With DFT-r2SCAN, we obtain for Sr4AgAu2 (#8) a Sr 4d contribution to N(E_F) in states per eV per Sr atom of 0.70, an Ag 4d contribution to N(E_F) in states per eV per Ag atom of 0.023 and an Au 5d contribution to N(E_F) in states per eV per Au atom of 0.036.